First-principles data

| crystal | space group | theory | frequency of the highest optical mode at Γ in the computed cell [cm-1] | energy of mixing ΔE<sub>mix</sub> (reference states: Cs<sub>3</sub>AgO and Cs<sub>3</sub>CuO, both in space group P63/mmc) [meV atom⁻¹] |
|---|---|---|---|---|
| Cs<sub>6</sub>CuAgO<sub>2</sub> | P-6m2 | DFT-LDA | 348.7 | 0.195 |